We ran DFT-PBE on Ga4PAs3 (Amm2) and found that its formation enthalpy is -0.36 eV/atom.

We ran DFT-PBEsol on Ga2YLaO6 (P4/mmm, no. 123) and found that its m_e* is 0.53 m0.

We ran PBE0@PBE on GaIn2N3 (P-3m1, no. 164) (+1.5% biaxial strain in the (10-10) plane) and found that its calculated E_g is 2.12 eV.

We ran DFT-PBEsol on Ag2Na3 (P4/mmm, no. 123) (at 4 GPa) and found that its calculated E_g is 0.00 eV.

When Ir3CrSi4 (R3, no. 146) is calculated with PET-OMat-S (machine-learned potential), the frequency of the lowest Γ-point optical mode (negative values denote imaginary frequencies) is 83.57 cm^-1.

We ran HSE06@PBE on Cd4Mg3SeTe6 (Cm, no. 8) (+2% biaxial strain in the (001) plane) and found that its calculated lowest direct band-gap energy E_dir is 1.925 eV.

We ran r²SCANh on AlInCu2O4 (P-3m1, no. 164) and found that its calculated E_g is 1.66 eV.

We ran TPSS on ordered InSb0.25As0.75 (P-43m, no. 215) and found that its cell volume per atom is 30.9 A^3/atom.

When orthorhombic ZnSiN2 (Pna2_1, no. 33) is calculated with PET-OMat-S (machine-learned potential), the cell volume per atom is 10.6 A^3/atom.

We ran DFT-PBEsol on WO3 (P4/nmm, no. 129) and found that its bulk modulus B is 184 GPa. When WO3 (P21/c) is measured, the bulk modulus is 27 GPa.

When BiS2 (P6_3/mmc, no. 194) is calculated with DFT (LDA), the DOS within ~0.2 eV of E_F is 0.844 states/eV per atom.

We ran PBE+U on Cr3PbMn4O12 (Im-3, no. 204) and found that its cell volume per atom is 10.8 A^3/atom.

When Cu2LiNaO4 (P-1, no. 2) (+1% biaxial strain in the (010) plane) is calculated with MACE-MPA-0 (machine-learned potential), the energy relative to the unstrained structure is 0.797 meV/atom and the mean in-plane normal stress in the tension-positive convention is 1.121 GPa.

When ZnGeO2 (P4mm, no. 99) is calculated with DFT-PBE (remark: doubtful), the directional harmonic mean hole mass ⟨1/m_h*⟩⁻¹ is 1.022 m0.

When Al2NP (P3m1, no. 156) (+1.2% uniaxial strain along [1-100]) is calculated with DFT-PBE, the cell volume per atom is 15.3 A^3/atom.

When SnHfC2 (P3m1, no. 156) is calculated with PET-OMat-S (machine-learned potential) (remark: without LO-TO splitting), the highest optical phonon frequency at Γ is 658 cm^-1.